First-principles data

When one He atom in glassy InGaZnO4 is calculated with transition-state theory on rev-vdW-DF2 on r2SCAN+rVV10 geometries (remark: not checked against measurements; a learned potential made the glass; uncertain by an order of magnitude or more; a real film may be far more permeable; in some cells the energy may include a settling of the glass), the decadic logarithm of the gas permeability coefficient in mol/(m s Pa), low-concentration limit, 25 °C, median of 5 model cells is -43.6, the decadic logarithm of the gas permeability coefficient in mol/(m s Pa), low-concentration limit, 200 °C, median of 5 model cells is -32.4 and the decadic logarithm of the gas permeability coefficient in mol/(m s Pa), low-concentration limit, 400 °C, median of 5 model cells is -26.8. We ran DFT (r2SCAN) on an In atom (bonded to 5 O; 3.31 Å from the defect) at an O vacancy (charge +2; the missing O was bonded to 3 In and 1 Ga; nearest metals Ga at 2.1 Å, In at 2.4 Å, In at 2.6 Å, Ga at 3.2 Å and In at 3.3 Å) in In-Ga-O in the amorphous phase (In:Ga at. ratio 2:1) (remark: such values missed their lab check, which had only other elements; a learned potential made the glass) and found that its nuclear quadrupole interaction constant C_Q(¹¹⁵In) is -296 MHz and its asymmetry ηQ of the quadrupole coupling tensor is 0.03. When the point defect In_{Ge} in diamond-cubic Ge (Fd-3m) (charge -1) is calculated with DFT (r2SCAN), the diagonal element of the isotropic on-site force-constant matrix of In is 10.4 eV/Å². We ran rev-vdW-DF2 on r2SCAN+rVV10 geometries on one Ne atom in glassy Nb2O5 (at one cell's bottleneck, in a ring of 5 Nb and 5 O atoms, centred 2.13 Å from the nearest atom of the undisturbed glass, closest contact Ne to O 2.33 Å) (remark: not checked against measurements; a learned potential made the glass) and found that its Ea for permeation (highest transition state on the easiest route through the glass vs. the free gas) is 0.82 eV and its diffusion barrier (highest point on the lowest-barrier path through the glass, relative to the lowest-energy site) is 0.86 eV. When SrTiO3 (perovskite, 8 f.u.) with Ca-for-Ti substitution (×1) and O vacancy (×1) (lowest arrangement found, stress-free, space group P1, pseudocubic axes a ≤ b ≤ c, single domain at 0 K and fixed strain) is calculated with DFT (LDA) (remark: the same calculation in r2SCAN+rVV10 missed its lab check; seems to include a switch that may be irreversible; the cell is polar, so this may be a frozen ferroelectric's response; omits the quantum motion that keeps real SrTiO3 non-polar), the large-signal permittivity along b over ±1 MV/cm is 181, the P_ind along b (E = 1 MV/cm, stiffer sense) is 7.94 μC/cm², the volumetric capacitive energy density at 1 MV cm⁻¹ along b, for the field sign giving the smaller induced polarization is 3.51 J/cm³, the induced polarization ΔP at E = 1 MV/cm in the more polarizable sense of b is 23.90 μC/cm² and the b-axis energy storage density (ESD) at 1 MV/cm in the softer sense is 8.94 J/cm³. We ran hybrid DFT (HSE06) on the point defect C_{O} in m-HfO2 (on the O site with 4 Hf neighbours at a mean 2.20 Å, net spin 0 μB at charge 0 and 1 μB at charge -1) (remark: one charge is never the lowest (negative U)) and found that its mass-weighted atomic displacement between the relaxed 0 and -1 charge states is 6.87 amu^½ Å and its largest atom displacement on changing charge state, 0/-1 is 0.72 angstrom. We ran hybrid DFT (HSE06) on wurtzite-type ZnO containing Sn at 4.17% of cation sites and charge-balancing cation vacancies at 4.17% of cation sites (stress-free, one quasi-random Zn44Sn2O48 cell) (remark: not checked against measurements) and found that its a-axis length is 3.273 angstrom and its lattice constant c is 5.202 angstrom. We ran LDA + Landauer transport on the (111) fcc Ir/(001) B20 CoSi heterojunction (listed from the bottom up, matched at 15:5 surface cells, strained by up to 1%, each crystal's close-packed rows turned from the last one's by 3°) (remark: the same calculation in r2SCAN missed its lab check on sharp joins of pure metals; an idealized interface; sensitive to the cell, as the crystal has few channels; its magnetic state is unsure) and found that its resistance-area product is 16.0 fΩ m², its R̄ (incident from bottom Ir) is 97.7 %, its mean electron reflection probability for incidence from the upper CoSi is 43.3 % and its Landauer conductance divided by cross-sectional area is 0.04393 ×10¹⁵ S/m². When the gas-phase dissociation GeH3(CF3)⁻ → GeH3⁻ + CF3 is calculated with ωB97M-V//ωB97X-D3(BJ) (remark: not checked against measurements; the ion is at best metastable), the D(0 K) is 1.33 eV. When the gas-phase dissociative ionization e⁻ + Ta(NtBu)Br2 → TaBr2 + NtBu⁺ (rearranged) + 2 e⁻ is calculated with ωB97M-V//ωB97X-D3(BJ) (remark: not checked against measurements; a ground state's spin is unsure), the minimum energy thermochemically required for the reaction at 0 K is 12.17 eV. When polar orthorhombic (Pca21) Hf0.5Zr0.5O2 with uncompensated vacancies on 6.25% of the O sites (stress-free, one quasi-random Hf16Zr16O60 cell) is calculated with hybrid DFT (HSE06) (remark: not checked against measurements), the mean static relative permittivity at constant strain is 22.5, the average high-frequency dielectric constant ε∞ is 5.27, the clamped static relative permittivity along a (long axis) is 20.0, the clamped static relative permittivity along b is 24.2 and the εc at fixed strain (static, polar axis) is 23.4. When the gas-phase electron-impact dissociative ionization CH2OH + e⁻ → H⁺ + HOCH + 2e⁻ (parent molecule: hydroxymethyl radical) is calculated with r2SCAN-D4//ωB97X-D3(BJ) (remark: not checked against measurements), the minimum energy thermochemically required for the reaction at 0 K is 17.38 eV. When the etch step (*Ge)2(*SiH)GeF + HF(g) → (*Ge)2GeF2 + *SiH2 (HF breaking the Ge-Si dimer bond) on H-terminated Si0.5Ge0.5(100)-(2×1) surface with one H per dimer atom (1.22 nm² cell) is calculated with RPBE//r2SCAN+rVV10 (remark: r2SCAN+rVV10 missed its lab check on barriers; one random arrangement of the alloy), the activation energy from the adsorbed state is 1.50 eV, the saddle-point energy relative to the separated reactants is 1.33 eV and the Ea,rev is 1.61 eV. We ran LAK with a full core hole on r2SCAN geometries on an O atom (of a hydroxyl; neighbours Zn at 2.04 Å (which has 4 O), In at 2.14 Å (6 O), Ga at 2.18 Å (5 O); H at 1.022 Å; 1.02 Å from the defect) at interstitial H (charge +1; as a hydroxyl; nearest metals Zn at 2.4 Å, Ga at 2.5 Å, In at 2.6 Å, In at 2.7 Å and In at 2.7 Å) in amorphous multicomponent oxide with In, Ga and Zn cations in a mole ratio of 2:1:1 (1 eV broadening, energy scale calibrated to ZnO's measured peak) (remark: such values missed their lab check; a learned potential made the glass) and found that its rising-edge energy at 0.25 Mb in the O K-edge absorption spectrum is 533.28 eV, its center of mass of the O K-edge XAS spectrum between 528 and 548 eV is 539.54 eV, its O K-edge XAS peak position (1st of 2 peaks) is 535.8 eV and its energy of the 2nd of 2 peaks in the O K-edge XANES is 540.4 eV. When an O atom (bonded to 3 Ga; 3.88 Å from the defect) at interstitial H (charge +1; as a hydroxyl; nearest metals Ga at 2.4 Å, Ga at 2.5 Å, Ga at 2.6 Å, Ga at 2.7 Å and Ga at 3.2 Å) in non-crystalline Ga2O3 is calculated with DFT (r2SCAN) (remark: such values missed their lab check; a learned potential made the glass), the ¹⁷O NMR quadrupolar coupling parameter C_Q is 5.75 MHz and the asymmetry ηQ of the quadrupole coupling tensor is 0.47. We ran RPBE-D3//r2SCAN+rVV10 on acetic acid adsorbed on amorphous SiO2 with 4.1 Si-CH3 per nm² (coverage 0.69 per nm², reacted: C3H7O2 (with CH3 from the surface, on Si)) (remark: not checked against measurements; one small patch, and a learned potential made the glass; other products may be lower) and found that its reactive chemisorption energy, gas-phase reference (negative = exothermic) is -0.72 eV.